{"compound": "reconstructed clean monoclinic HfO2(001) in which each replaced O then gave way to 2 Cl, at 5.7 per nm²", "system": "recoil ejection of HfCl2 from the surface, kick along the outward normal to the group HfCl2 as a whole, which has 1 Hf-O and 2 Hf-Cl bonds to the surface and whose Hf lies 1.98 Å below the highest atom, 1.06 nm² cell at 0 K", "method": "r2SCAN meta-GGA", "mean Bader charge on the bonded O neighbors before the kick [e]": -1.29}